DFT results

Within r2SCAN, Ti4CuC2S (P-6m2) is found to have a nearest neighbours (Ti–C) of 2.13 Å, a nearest neighbours (Ti–S) of 2.48 Å and a nearest neighbours (Ti–Cu) of 2.71 Å. Within r2SCAN, Sc4Ir3Zn (I4/mmm) is found to have a nearest neighbours (Sc–Ir) of 2.78 Å and a nearest neighbours (Sc–Zn) of 2.82 Å. Within r2SCAN, Fr5OsO6 (C2/m) is found to have a nearest neighbours (Os–O) of 1.89 Å and a nearest neighbours (Fr–O) of 2.89 Å. Rb2KMg2F7 (I4/mmm) was studied in r2SCAN, where its nearest neighbours (Mg–F) equals 1.99 Å, its nearest neighbours (K–F) equals 2.81 Å and its nearest neighbours (Rb–F) equals 2.84 Å. Mg4Ag3Zn2 (C2/m) was studied in r2SCAN, where its nearest neighbours (Ag–Zn) equals 2.73 Å and its nearest neighbours (Mg–Ag) equals 2.79 Å. RbAsF6 (R-3) was studied in r2SCAN, where its nearest neighbours (As–F) equals 1.74 Å and its nearest neighbours (Rb–F) equals 2.96 Å. Within r2SCAN, Sc3CSe (P21/m) is found to have a nearest neighbours (Sc–C) of 2.25 Å and a nearest neighbours (Sc–Se) of 2.78 Å. Within r²SCAN+rVV10, CH4N8O4 (Pc) is found to have a nearest neighbours (H–N) of 1.01 Å, a nearest neighbours (O–N) of 1.22 Å, a nearest neighbours (N–N) of 1.27 Å and a nearest neighbours (C–N) of 1.31 Å. Within r²SCAN+rVV10, AgBi2SnSe5 (Cmc21) is found to have a nearest neighbours (Ag–Se) of 2.56 Å, a nearest neighbours (Sn–Se) of 2.68 Å and a nearest neighbours (Bi–Se) of 2.77 Å. Nd2Mn3Cu9P7 (P-6) was studied in r2SCAN, where its nearest neighbours (Cu–P) equals 2.33 Å, its nearest neighbours (Mn–P) equals 2.47 Å and its nearest neighbours (Nd–P) equals 2.96 Å. Within r2SCAN, NaPr3Ge4O13 (P-1) is found to have a nearest neighbours (Ge–O) of 1.70 Å, a nearest neighbours (Pr–O) of 2.29 Å and a nearest neighbours (Na–O) of 2.32 Å. Within r2SCAN, Pd5Cu2Ag5 (C2/m) is found to have a nearest neighbours (Pd–Cu) of 2.71 Å, a nearest neighbours (Pd–Ag) of 2.74 Å and a nearest neighbours (Cu–Ag) of 2.77 Å. Ra3EuTa2O9 (P-3m1) was studied in r2SCAN, where its nearest neighbours (Ta–O) equals 1.93 Å, its nearest neighbours (Eu–O) equals 2.38 Å and its nearest neighbours (Ra–O) equals 2.97 Å. Ba6Bi2AsP (P21/c) was studied in r²SCAN+rVV10, where its nearest neighbours (Ba–P) equals 3.14 Å, its nearest neighbours (Ba–As) equals 3.20 Å and its nearest neighbours (Ba–Bi) equals 3.53 Å. Within r2SCAN, Hf3CoN (Cmcm) is found to have a nearest neighbours (Hf–N) of 2.26 Å and a nearest neighbours (Hf–Co) of 2.60 Å. BaScBSe4 (P21/m) was studied in r2SCAN, where its nearest neighbours (B–Se) equals 2.04 Å, its nearest neighbours (Sc–Se) equals 2.65 Å and its nearest neighbours (Ba–Se) equals 3.14 Å. Within r2SCAN, Li6ReO6 (P-1) is found to have a nearest neighbours (Re–O) of 1.87 Å and a nearest neighbours (Li–O) of 1.90 Å. Within r²SCAN+rVV10, CsCuIrBr6 (C2) is found to have a nearest neighbours (Cu–Br) of 2.44 Å, a nearest neighbours (Ir–Br) of 2.47 Å and a nearest neighbours (Cs–Br) of 3.54 Å. Ba2AgPuO6 (I4/m) was studied in r²SCAN+U, where its nearest neighbours (Pu–O) equals 2.01 Å, its nearest neighbours (Ag–O) equals 2.35 Å and its nearest neighbours (Ba–O) equals 2.77 Å. Within r2SCAN, La3Cu9In2 (Immm) is found to have a nearest neighbours (Cu–Cu) of 2.54 Å, a nearest neighbours (Cu–In) of 2.67 Å and a nearest neighbours (La–Cu) of 3.00 Å. Ag3TeS4 (I-42m) was studied in r²SCAN+rVV10, where its nearest neighbours (Te–S) equals 2.49 Å and its nearest neighbours (Ag–S) equals 2.51 Å. Within r²SCAN+rVV10, Au3SbS3 (P21/c) is found to have a nearest neighbours (Au–S) of 2.32 Å and a nearest neighbours (Sb–S) of 2.46 Å. Within r²SCAN+rVV10, NaPbNpBr6 (P-31c) is found to have a nearest neighbours (Np–Br) of 2.89 Å, a nearest neighbours (Na–Br) of 2.98 Å and a nearest neighbours (Pb–Br) of 3.02 Å. KLiMnN2 (C2/m) was studied in r2SCAN, where its nearest neighbours (Mn–N) equals 1.85 Å, its nearest neighbours (Li–N) equals 1.95 Å and its nearest neighbours (K–N) equals 2.79 Å. Nb2RuSi2 (P4/mbm) was studied in r2SCAN, where its nearest neighbours (Ru–Si) equals 2.36 Å and its nearest neighbours (Nb–Si) equals 2.68 Å. Within r²SCAN+rVV10, KBr2Cl (Cm) is found to have a nearest neighbours (Br–Br) of 2.49 Å, a nearest neighbours (Br–Cl) of 2.49 Å and a nearest neighbours (K–Cl) of 3.10 Å. Within r2SCAN, CuPdIrS4 (Imma) is found to have a nearest neighbours (Cu–S) of 2.30 Å, a nearest neighbours (Ir–S) of 2.37 Å and a nearest neighbours (Pd–S) of 2.40 Å. Within r²SCAN+rVV10, SrInPuBr6 (P-31c) is found to have a nearest neighbours (Pu–Br) of 2.88 Å, a nearest neighbours (Sr–Br) of 3.04 Å and a nearest neighbours (In–Br) of 3.25 Å. Within r2SCAN, DySnGe (Cmcm) is found to have a nearest neighbours (Ge–Ge) of 2.62 Å, a nearest neighbours (Sn–Sn) of 2.93 Å and a nearest neighbours (Dy–Ge) of 3.02 Å. Within r2SCAN, MgPt8 (I4/mmm) is found to have a nearest neighbours (Pt–Pt) of 2.74 Å and a nearest neighbours (Mg–Pt) of 2.75 Å. Li2BaGeS4 (I-42m) was studied in r2SCAN, where its nearest neighbours (Ge–S) equals 2.22 Å, its nearest neighbours (Li–S) equals 2.53 Å and its nearest neighbours (Ba–S) equals 3.18 Å. Zr5Rh4Pd (P4/mmm) was studied in r2SCAN, where its nearest neighbours (Zr–Rh) equals 2.82 Å and its nearest neighbours (Zr–Pd) equals 2.90 Å.